Calculated properties

When triclinic Al23VTe14S22 [P1] is calculated with r2SCAN+rVV10, the volume per atom is 25.9 Å^3/atom.
When rhombohedral ScCuSb [R3m] is calculated with DFT-r2SCAN, the calculated density is 6.30 g cm⁻³, the energy relative to competing phases is 73 meV atom⁻¹, the E_coh per atom is 4.16 eV per atom and the D(EF) is 0.25 per eV per atom.